DFT results

Pca2_1 ZrO$_2$ (011) slab in vacuum (8 cation layers), top and bottom surfaces each with 1 adsorbed HF per 38 Å² cell, polar direction c by r²SCAN on r²SCAN+rVV10 geometries (remark: not checked against measurements; includes the effect of the field from its faces' net charge; it may have no barrier to the lower form; rough, as the bare film leaves this phase; only metastable) → adsorption energy per HF relative to the bare film (negative if favorable) -1.545 eV